We ran ωB97X-D3(BJ) on gaseous MeCp⁺ (triplet, cation of: methylcyclopentadienyl radical) (remark: a ground state's spin is unsure) and found that its minimum Hirshfeld spin population on a single CH group is 0.36 and its highest spin population of a single CH unit from Hirshfeld analysis is 0.43.